Calculated properties

* Hf2NaN3 (P-3m1, No. 164), O_N defect (3-fold site), 16.7% O: optB88-vdW calculated largest E_g near the Fermi energy 1.146 eV, calculated energy gap between occupied and unoccupied states 0.000 eV
* SeS (P2_12_12_1, No. 19), Te_Se defect (site 2 of 2), 1 in 16: M05 calculated largest E_g near the Fermi energy 2.923 eV, calculated energy gap between occupied and unoccupied states 2.923 eV
* MnLi2TeO6 (R3, No. 146): HISS calculated largest E_g near the Fermi energy 3.592 eV, calculated energy gap between occupied and unoccupied states 3.592 eV, largest single-site spin moment (m_max) 2.785 μ_B
* MoWS3Se, neutral V_Se defect in a sheet, 36-atom cell: hybrid DFT (HSE06) calculated largest E_g near the Fermi energy 1.720 eV, calculated energy gap between occupied and unoccupied states 1.720 eV
* CsCaI3 (R-3c): DFT-PBEsol calculated largest E_g near the Fermi energy 3.756 eV, calculated energy gap between occupied and unoccupied states 3.756 eV
* Ag2Rb2GeS4 (C2/c, No. 15), Ca_Ag defect (site 1 of 2), 1 in 8: hybrid DFT (HSE06) calculated largest E_g near the Fermi energy 1.680 eV, calculated energy gap between occupied and unoccupied states 0.000 eV
* AlCoNbLi (F-43m, No. 216), Hf_Nb defect, 1 in 16: vdW-DF-C09 calculated largest E_g near the Fermi energy 0.456 eV, calculated energy gap between occupied and unoccupied states 0.000 eV
* MgZn3Se3Te (P3m1), I substituting for Te, 1 in 4: hybrid DFT (HSE06) calculated largest E_g near the Fermi energy 1.785 eV, calculated energy gap between occupied and unoccupied states 0.000 eV
* PH4I (P4/nmm), As substituting for P, 1 in 8: HSE06+D3(BJ) calculated largest E_g near the Fermi energy 4.818 eV, calculated energy gap between occupied and unoccupied states 4.818 eV
* cubic pyrochlore Nb2Ca2O7, Te_Ca defect, 1 in 8: DFT (r2SCAN) calculated largest E_g near the Fermi energy 1.195 eV, calculated energy gap between occupied and unoccupied states 0.544 eV; vs experiment: undoped Nb2Ca2O7 (phase not stated): band gap 4.3 eV (powder)
* ordered CdSe0.375Te0.625 (Cm, No. 8), neutral V_Te defect (site 1 of 3), 32-atom cell: MGGAC calculated largest E_g near the Fermi energy 1.955 eV, calculated energy gap between occupied and unoccupied states 1.955 eV
* In2AgTe3I (Cm, No. 8): BLYP calculated largest E_g near the Fermi energy 0.480 eV, calculated energy gap between occupied and unoccupied states 0.480 eV